Calculated properties

r²SCAN predicts that Ru (P63/mmc) (in shear on (10-10) along [-12-10], other stresses relaxed) (remark: past the first instability in r2SCAN) has a Cauchy shear stress at 14% shear strain of 22.7 GPa, a Cauchy shear stress at 17.5% shear strain of 23.8 GPa, a Cauchy shear stress at 19.2% shear strain of 23.3 GPa and a Cauchy shear stress at 21% shear strain of 21.8 GPa.
r²SCAN predicts that AlN (No. 186) (B4 phase, fixed isotropic pressure 4 GPa, shear plane (0001), shear direction [1-100], all other stresses relaxed, hydrostatic state as the reference for stress and strain) has a Cauchy shear stress at 1.4% shear strain of 1.76 GPa, a Cauchy shear stress at 3.5% shear strain of 4.36 GPa, a Cauchy shear stress at 7% shear strain of 8.48 GPa, a Cauchy shear stress at 10.5% shear strain of 12.2 GPa, a Cauchy shear stress at 14% shear strain of 15.3 GPa and a Cauchy shear stress at 17.5% shear strain of 17.9 GPa.
RPBE gives MgO (Fm-3m) (in shear on (001) along [110], other stresses relaxed) a Cauchy shear stress at 21% shear strain of 20.5 GPa, a Cauchy shear stress at 24.5% shear strain of 20.2 GPa and a Cauchy shear stress at 28% shear strain of 18.3 GPa.
PBEsol gives HfO2 (No. 14) (baddeleyite form, lattice parameters a < b < c, monoclinic angle β = 100°, under (011)[-100] shear stress only) a Cauchy shear stress at 1.4% shear strain of 1.50 GPa, a Cauchy shear stress at 3.5% shear strain of 3.82 GPa, a Cauchy shear stress at 7% shear strain of 7.67 GPa, a Cauchy shear stress at 10.5% shear strain of 11.5 GPa, a Cauchy shear stress at 14% shear strain of 15.0 GPa and a Cauchy shear stress at 15.8% shear strain of 16.5 GPa.